Simulation summary

amorphous GaZnO_x (Ga/Zn = 5/1), O atom (neighbours Ga at 1.81 Å (which has 3 O), Ga at 1.82 Å (4 O), Zn at 2.05 Å (5 O); 3.06 Å from the defect) at an O vacancy holding one H (charge 0; as H on metal; the missing O was bonded to 2 Ga and 1 Zn; nearest metals Ga at 1.6 Å, Ga at 1.9 Å, Zn at 2.3 Å, Ga at 3.0 Å and Ga at 3.3 Å)
functional: DFT-r2SCAN
remark: not checked against measurements; a learned potential made the glass; this form is never the stable one in HSE06
isotropic component of the ¹⁷O hyperfine tensor: -25.7 MHz
smallest-magnitude principal value of the ¹⁷O hyperfine tensor: -13.8 MHz
principal ¹⁷O hyperfine coupling constant of intermediate magnitude: -14.2 MHz
largest-magnitude principal value of the ¹⁷O hyperfine tensor: -49.2 MHz

amorphous GaZnO_x (Ga/Zn = 1/2), O atom (neighbours Ga at 1.83 Å (which has 3 O), Ga at 1.88 Å (5 O), Zn at 2.01 Å (4 O); 2.88 Å from the defect) at an O vacancy holding one H (charge 0; as H on metal; the missing O was bonded to 3 Ga; nearest metals Ga at 1.7 Å, Ga at 1.9 Å, Ga at 2.3 Å, Zn at 3.4 Å and Zn at 3.7 Å)
functional: HSE06 on r2SCAN geometries
remark: not checked against measurements; a learned potential made the glass; it may ionize in a larger cell; this form is never the stable one in HSE06
isotropic component of the ¹⁷O hyperfine tensor: -96.0 MHz
smallest-magnitude principal value of the ¹⁷O hyperfine tensor: -88.0 MHz
principal ¹⁷O hyperfine coupling constant of intermediate magnitude: -88.0 MHz
largest-magnitude principal value of the ¹⁷O hyperfine tensor: -111 MHz

amorphous InZnO_x (In/Zn = 5/1), O atom (neighbours In at 2.14 Å (which has 6 O), In at 2.19 Å (6 O), In at 2.21 Å (6 O), In at 2.24 Å (4 O); 2.81 Å from the defect) at an O vacancy with one H 2.5 Å away (charge 0; as H on metal; the missing O was bonded to 3 In and 1 Zn; the metals nearest to the vacant site are In at 2.0 Å, In at 2.4 Å, In at 2.5 Å, In at 2.5 Å and Zn at 3.7 Å)
functional: HSE06 on r2SCAN geometries
remark: not checked against measurements; a learned potential made the glass; it may ionize in a larger cell; this form is never the stable one in HSE06
isotropic component of the ¹⁷O hyperfine tensor: -68.1 MHz
smallest-magnitude principal value of the ¹⁷O hyperfine tensor: -57.2 MHz
principal ¹⁷O hyperfine coupling constant of intermediate magnitude: -57.6 MHz
largest-magnitude principal value of the ¹⁷O hyperfine tensor: -89.6 MHz

amorphous oxide with a metal composition of In:Ga:Zn = 3:1:1, O atom (neighbours In at 2.12 Å (which has 4 O), In at 2.21 Å (6 O), In at 2.26 Å (5 O), In at 2.27 Å (6 O); 2.71 Å from the defect) at an O vacancy holding one H (charge 0; as H on metal; the missing O was bonded to 3 In; nearest metals In at 2.0 Å, In at 2.1 Å, In at 2.1 Å, Ga at 3.5 Å and In at 3.8 Å)
functional: DFT-r2SCAN
remark: not checked against measurements; a learned potential made the glass; it may ionize in a larger cell; this form is never the stable one in HSE06
isotropic component of the ¹⁷O hyperfine tensor: -60.1 MHz
smallest-magnitude principal value of the ¹⁷O hyperfine tensor: -50.7 MHz
principal ¹⁷O hyperfine coupling constant of intermediate magnitude: -51.1 MHz
largest-magnitude principal value of the ¹⁷O hyperfine tensor: -78.3 MHz

low-density amorphous InGaZnO$_{4}$ (5.24 g/cm³), O atom (neighbours Ga at 1.85 Å (which has 4 O), Zn at 1.96 Å (3 O), Ga at 1.97 Å (5 O); 3.08 Å from the defect) at an O vacancy holding one H (charge 0; as H on metal; the missing O was bonded to 2 In and 2 Zn; nearest metals In at 2.0 Å, Zn at 2.2 Å, Zn at 2.2 Å, In at 2.2 Å and Ga at 2.7 Å)
functional: DFT-r2SCAN
remark: not checked against measurements; a learned potential made the glass; it may ionize in a larger cell; this form is never the stable one in HSE06
isotropic component of the ¹⁷O hyperfine tensor: -72.8 MHz
smallest-magnitude principal value of the ¹⁷O hyperfine tensor: -61.2 MHz
principal ¹⁷O hyperfine coupling constant of intermediate magnitude: -61.3 MHz
largest-magnitude principal value of the ¹⁷O hyperfine tensor: -95.9 MHz

Ga$_{2}$O$_{3}$ (amorphous), O atom (neighbours Ga at 1.84 Å (which has 4 O), Ga at 1.92 Å (5 O), Ga at 1.98 Å (3 O); 3.33 Å from the defect) at an O vacancy holding one H (charge 0; as H on metal; the missing O was bonded to 3 Ga; nearest metals Ga at 1.7 Å, Ga at 2.5 Å, Ga at 2.7 Å, Ga at 3.2 Å and Ga at 3.7 Å)
functional: HSE06 on r2SCAN geometries
remark: not checked against measurements; a learned potential made the glass; this form is never the stable one in HSE06
isotropic component of the ¹⁷O hyperfine tensor: -93.0 MHz
smallest-magnitude principal value of the ¹⁷O hyperfine tensor: -82.0 MHz
principal ¹⁷O hyperfine coupling constant of intermediate magnitude: -82.0 MHz
largest-magnitude principal value of the ¹⁷O hyperfine tensor: -114 MHz

amorphous In-Ga-Zn oxide (In:Ga:Zn = 1:1:2), O atom (neighbours Ga at 1.83 Å (which has 3 O), Zn at 1.95 Å (4 O), Zn at 2.09 Å (4 O), In at 2.39 Å (5 O); 2.63 Å from the defect) at an O vacancy with one H 4.0 Å away (charge 0; as H on metal; the missing O was bonded to 2 In and 2 Zn; the metals nearest to the vacant site are Ga at 1.8 Å, In at 2.0 Å, Zn at 2.1 Å, Zn at 2.8 Å and Zn at 3.3 Å)
functional: LAK on r2SCAN geometries
remark: not checked against measurements; a learned potential made the glass; this form is never the stable one in HSE06
isotropic component of the ¹⁷O hyperfine tensor: -72.0 MHz
smallest-magnitude principal value of the ¹⁷O hyperfine tensor: -53.0 MHz
principal ¹⁷O hyperfine coupling constant of intermediate magnitude: -53.0 MHz
largest-magnitude principal value of the ¹⁷O hyperfine tensor: -109 MHz